First-principles data

| Formula | Symmetry | System | Method | Remark | Largest local magnetic moment (spin contribution) [μ_B] |
|---|---|---|---|---|---|
| ordered Ge₂.₅Si₀.₅N₄ | I-4 | neutral Ge vacancy defect (Vac_{Ge}) (site 1 of 2), supercell of 28 atoms | DFT (PBEsol) | doubtful | 0.258 |